1. monoclinic HfO₂, complex formed by a scandium dopant on a hafnium site and a zirconium dopant on a hafnium site (Sc_Hf–Zr_Hf): DFT-HSE06 (remark: the host may rearrange around Sc_Hf(+1)) binding energy of the complex ((Sc_Hf–Zr_Hf)¹⁺ formed from Sc_Hf¹⁺ + Zr_Hf⁰, positive means attraction) 0.01 eV
2. monoclinic ZrO2 (space group P21/c), N on O's site next to interstitial F: DFT-HSE06 (remark: N_O–F_i(0) can rearrange into a lower defect; N_O–F_i can rearrange into a lower defect; the host may rearrange around F_i(0); F_i can rearrange into a lower defect) binding energy of the complex (neutral pair from neutral constituents, positive means attraction) 2.01 eV